Q: What does r²SCAN ΔSCF on r²SCAN+rVV10 geometries give for an Al atom (bonded to 2 C and Cl, and to O of the surface) of intact adsorbed AlMe2Cl on AlN(10-10) slab with each top Al terminated by a single OH and each top N by a single H (surface concentration Γ = 1.08 nm⁻²) (remark: its lab check passed, but had no case like this; the surface is metastable, as it has a lower form)?
A: The ΔEB(Al 2p3/2) relative to the substrate line is -0.41 eV, the initial-state Al 2p3/2 chemical shift referenced to the substrate signal is -1.13 eV and the final-state contribution to the Al 2p3/2 core-level shift relative to the substrate peak is 0.72 eV.